DFT results

Formula, Symmetry, System, Theory, Remark, Result
(10-10) Ga2NiBa surface, #166, film thickness 3.6 Å, r2SCAN, -, work function 3.42 eV
(11-20) Cu3Pt3Co surface, #160, film thickness 4.0 Å, PBEsol, -, work function 5.02 eV
MnN, I4/m, "(101) surface, 8.3 Å film", PBEsol, -, surface energy σ 1.49 J/m^2
Ir2Nb2Ca, #139, -, BEEF-vdW, -, mean density of states in a window of roughly ±0.4 eV centred on EF 0.555 states/eV per atom
PtSeTe, #164, "Te_Pt^× (next to 3 Se and 3 Te), 36-atom supercell", r2SCAN+SOC, -, mean density of states in a window of roughly ±0.4 eV centred on EF 0.340 states/eV per atom
Tl3NaBr4, #65, "v_Na^×, 32-atom supercell", HSE06, "doubtful: the k-mesh, or the interpolation on it, may be too coarse", calculated widest DOS gap near the Fermi level EF 2.748 eV
Ti8Al4C3N, P2/m, "neutral N interstitial, 32-atom cell", HSE06, -, mean density of states in a window of roughly ±0.4 eV centred on EF 0.274 states/eV per atom
(0 1 0) Zn9Ni2Hf3 surface, #71, film thickness 9.1 Å, vdW-DF, -, work function 3.62 eV
Ru3Ta5, #123, "Sc_Ta (site 3 of 3), site fraction 1/20", r2SCAN, -, a 3.161 Å; cell length c 13.10 Å; avg. dopant–NN distance (14 neighbors) 2.981 Å; lattice volume change on a per-atom basis 0.378 %
ordered Mg0.25Cd0.75Se, #156, "v_Cd^× (site 2 of 3), 32-atom supercell", mBEEF, -, largest local magnetic moment (spin contribution) 0.337 μB
SnGe4Si, #156, "As_Ge (next to 1 Si and 3 Sn), site fraction 1/16", SevenNet-l3i5 (machine-learned potential), -, substitution energy E_sub 0.02 eV
Sc3Pt2Ag3, P-62m, -, PBEsol, -, calculated band gap 0.00 eV
CsRbAg6Te4, C2/m, -, HSE06, -, mean Te–neighbor distance (3 nearest neighbors) 2.671 Å
In3AuNi2Y3, #157, "v_Ni^×, pure-element reservoirs, 27-atom supercell", HSE06, doubtful: it includes the strain energy of another functional's geometry, formation enthalpy 1.29 eV
PdSO4, C2/c, "V substituting for S, 1 in 8", DSH, -, calculated widest DOS gap near the Fermi level EF 2.383 eV; calculated ε(lowest unoccupied) − ε(highest occupied) 2.297 eV; net spin magnetization integrated over the cell 1 μB; largest local magnetic moment (spin contribution) 0.461 μB
(1 1 0) AgSc3Mg4 surface, #123, film thickness 9.8 Å, PBEsol, -, surface energy σ 1.10 J/m^2